formula	case	functional	remark	number of Bader electrons that the electrode gains from the defect	length of the H atom's shortest bond, to Ti [Å]	Bader charge of the H atom [e]
H interstitial in an electrode/dielectric/electrode stack of (010)-oriented monoclinic HfO2 between TiN(001)	distance to the outermost electrode plane 1.7 Å, interface 1, sheet density 9.4×10¹³ cm⁻²	r2SCAN meta-GGA	one site in one model; includes another atom's leaving its site	-0.36	1.85	-0.64